DFT results

intermetallic ZrMn3CoCu [R3m, #160] | AM05 (remark: doubtful: it includes the strain energy of another functional's geometry) | E_mix (ref. ZrCo4Cu and ZrMn4Cu, both F-43m) 3.448 meV atom⁻¹